Simulation summary

a single Ru adatom on Ru(0001) with Ge in a quarter of its top layer
functional: DFT (PBEsol)
remark: not checked against measurements; the added element's arrangement is assumed
hopping diffusion barrier E_hop along the lowest-barrier direction: 0.572 eV
activation barrier for atomic exchange between the adatom and the surface layer: 0.740 eV